When the reaction Si (adatom) + Ge (top layer) → Si (top layer) + Ge (adatom) (incorporation of an adatom) on clean Ge(001)-(2×1) surface (2.56 nm² cell) is calculated with r2SCAN+rVV10, the mean length of the Si atom's bonds to the host (as an adatom) is 2.46 Å and the mean length of the Si atom's bonds to the host (in the top layer) is 2.46 Å.